{"formula": "tetragonal CsRbCa₂Bi₂", "sg": "#99", "case": "neutral interstitial Bi (Biᵢ), 24-atom simulation cell, with respect to the elemental phases", "xc": "r2SCAN", "E_f [eV]": 1.1}
{"formula": "CaMg8Al4", "sg": "C2/m", "case": "neutral Ca-on-Al antisite, 26-atom cell, from the pure elements", "xc": "HSE06", "remark": "doubtful: it includes the strain energy of another functional's geometry", "E_f [eV]": 1.1}
{"formula": "FrNaH2", "sg": "P4/nmm", "case": "neutral H interstitial, 32-atom cell, from the pure elements", "xc": "PBEsol", "remark": "doubtful: the cell's symmetry or starting geometry may have kept it from a lower structure", "E_f [eV]": 2.1}
{"formula": "monoclinic Nb₂Te₃", "sg": "#11", "case": "neutral Nb vacancy (V_{Nb}) (8-fold site), 30-atom supercell, Te-rich conditions", "xc": "r2SCAN", "E_f [eV]": -0.2}
{"formula": "orthorhombic Sr₃Al₁₁", "sg": "#71", "case": "neutral Al vacancy (V_{Al}) (6-fold site), 42-atom supercell, Al-rich conditions", "xc": "HSE06", "remark": "doubtful: it includes the strain energy of another functional's geometry", "E_f [eV]": 0.9}
{"formula": "Hf3Zr3IrSb2", "sg": "P31m", "case": "neutral Zr-on-Hf antisite, 27-atom cell, from the pure elements", "xc": "r2SCAN", "E_f [eV]": -0.1}
{"formula": "trigonal Al₆P₂As₃Sb", "sg": "#156", "case": "neutral Al vacancy (V_{Al}) (site 5 of 6), 48-atom simulation cell, with respect to the elemental phases", "xc": "MS2", "remark": "doubtful: it includes the strain energy of another functional's geometry", "E_f [eV]": 3.8}
{"formula": "tetragonal BaMgAg", "sg": "#139", "case": "neutral Ag vacancy (V_{Ag}), 30-atom simulation cell, with respect to the elemental phases", "xc": "r²SCAN+SOC", "remark": "doubtful: it includes the strain energy of another functional's geometry", "E_f [eV]": 0.9}
{"formula": "Cs5AgO2Te", "sg": "P4/mmm", "case": "neutral O vacancy, 36-atom cell, from the pure elements", "xc": "r2SCAN", "E_f [eV]": 3.5}
{"formula": "BeAgVO4", "sg": "I-4", "case": "neutral beryllium-on-silver antisite, 35-atom simulation cell, with respect to the elemental phases", "xc": "PBEsol", "E_f [eV]": -1.2}
{"formula": "cubic MgRuNiGa", "sg": "#216", "case": "neutral Ni antisite on the Ga site (Ni_{Ga}), 32-atom simulation cell, with respect to the elemental phases", "xc": "PBEsol", "remark": "doubtful", "E_f [eV]": 1.9}
{"formula": "hexagonal MgPbSSe", "sg": "#187", "case": "neutral Pb antisite on the Se site (Pb_{Se}), 32-atom simulation cell, with respect to the elemental phases", "xc": "optB88-vdW", "remark": "doubtful: it includes the strain energy of another functional's geometry", "E_f [eV]": 3.6}
{"formula": "ZrTi4VN6", "sg": "P1", "case": "neutral Ti vacancy (site 3 of 4), 36-atom cell, from the pure elements", "xc": "mBEEF", "remark": "doubtful: it includes the strain energy of another functional's geometry", "E_f [eV]": 2.6}
{"formula": "monoclinic ordered In₀.₆₂₅Al₀.₃₇₅As", "sg": "#8", "case": "neutral As vacancy (V_{As}) (site 3 of 8), 32-atom simulation cell, with respect to the elemental phases", "xc": "LDA", "remark": "doubtful: it includes the strain energy of another functional's geometry", "E_f [eV]": 2.3}
{"formula": "NbPtGe", "sg": "P21/m", "case": "neutral Pt vacancy (next to 4 Ge), 36-atom cell, from the pure elements", "xc": "r²SCAN+SOC", "remark": "doubtful: it includes the strain energy of another functional's geometry", "E_f [eV]": 1.3}
{"formula": "cubic YCu₇O₁₂", "sg": "#204", "case": "neutral O vacancy (V_{O}), 40-atom simulation cell, with respect to the elemental phases", "xc": "SOGGA11", "remark": "doubtful: it includes the strain energy of another functional's geometry", "E_f [eV]": 0.1}
{"formula": "rhombohedral SnGe₂Si₃N₈", "sg": "#166", "case": "neutral Sn antisite on the Si site (Sn_{Si}), 28-atom simulation cell, with respect to the elemental phases", "xc": "r2SCAN", "E_f [eV]": 4.3}
{"formula": "trigonal Hf₄TiS₄Se₆", "sg": "#156", "case": "neutral Se vacancy (V_{Se}) (site 2 of 6), 45-atom simulation cell, with respect to the elemental phases", "xc": "PET-OMat-S+D3(BJ) (machine-learned potential)", "E_f [eV]": 3.3}
{"formula": "In3GaAl2P6", "sg": "Pm", "case": "neutral P vacancy (site 5 of 6), 24-atom cell, from the pure elements", "xc": "LAK", "remark": "doubtful: it includes the strain energy of another functional's geometry", "E_f [eV]": 3.3}
{"formula": "orthorhombic Si₅C₇", "sg": "#25", "case": "neutral Si vacancy (V_{Si}) (site 2 of 5), 48-atom supercell, Si-rich conditions", "xc": "PBEsol", "E_f [eV]": -0.5}
{"formula": "trigonal ordered CdS₀.₃₇₅Se₀.₆₂₅", "sg": "#156", "case": "neutral interstitial Se (Seᵢ), 48-atom simulation cell, with respect to the elemental phases", "xc": "SCAN+rVV10", "remark": "doubtful: it includes the strain energy of another functional's geometry", "E_f [eV]": 1.3}
{"formula": "orthorhombic Rb₂ZnGe", "sg": "#63", "case": "neutral Zn antisite on the Ge site (Zn_{Ge}), 32-atom simulation cell, with respect to the elemental phases", "xc": "r2SCAN", "E_f [eV]": 1.7}
{"formula": "Cs2PtHgBr6", "sg": "I4/mmm", "case": "neutral Br vacancy (next to 1 Pt), 30-atom cell, from the pure elements", "xc": "LDA", "remark": "doubtful: it includes the strain energy of another functional's geometry", "E_f [eV]": 3.0}
{"formula": "monoclinic Sn₃Ge₇Si₂", "sg": "#5", "case": "neutral Ge vacancy (V_{Ge}) (site 6 of 6), 36-atom simulation cell, with respect to the elemental phases", "xc": "HSE06", "remark": "doubtful: it includes the strain energy of another functional's geometry", "E_f [eV]": 3.1}
{"formula": "tetragonal Cs₂TeCl₄Br₂", "sg": "#139", "case": "neutral Cs vacancy (V_{Cs}), 36-atom simulation cell, with respect to the elemental phases", "xc": "PBEsol", "E_f [eV]": 4.7}
{"formula": "tetragonal TiMo₂Al₂", "sg": "#127", "case": "neutral Al vacancy (V_{Al}), 30-atom simulation cell, with respect to the elemental phases", "xc": "r2SCAN", "E_f [eV]": 3.2}
{"formula": "trigonal Ga₂B₄As₃Sb₃", "sg": "#156", "case": "neutral As vacancy (V_{As}) (next to 1 B), 36-atom simulation cell, with respect to the elemental phases", "xc": "PBEsol+D3(BJ)", "remark": "doubtful: it includes the strain energy of another functional's geometry", "E_f [eV]": 2.6}
{"formula": "Mg2Ni3Si", "sg": "R-3m", "case": "neutral Ni-on-Si antisite, 24-atom cell, from the pure elements", "xc": "PET-OMat-S (machine-learned potential)", "E_f [eV]": 1.5}
{"formula": "Ti3CrAl2C2", "sg": "P3m1", "case": "neutral Ti vacancy (site 1 of 3), 32-atom cell, from the pure elements", "xc": "r2SCAN", "remark": "doubtful: it includes the strain energy of another functional's geometry", "E_f [eV]": 4.1}
{"formula": "tetragonal TiRh₂Pd", "sg": "#123", "case": "neutral Ti antisite on the Pd site (Ti_{Pd}), 32-atom simulation cell, with respect to the elemental phases", "xc": "HSE06", "remark": "doubtful: it includes the strain energy of another functional's geometry", "E_f [eV]": -1.1}
{"formula": "rhombohedral Zn₃Al₂S₅Se", "sg": "#146", "case": "neutral Al antisite on the Zn site (Al_{Zn}), 33-atom simulation cell, with respect to the elemental phases", "xc": "AM05", "remark": "doubtful: it includes the strain energy of another functional's geometry", "E_f [eV]": 1.2}
{"formula": "rhombohedral Ca₅Y₃S₈", "sg": "#166", "case": "neutral Ca vacancy (V_{Ca}) (site 2 of 3), 32-atom simulation cell, with respect to the elemental phases", "xc": "r2SCAN", "remark": "doubtful", "E_f [eV]": 2.0}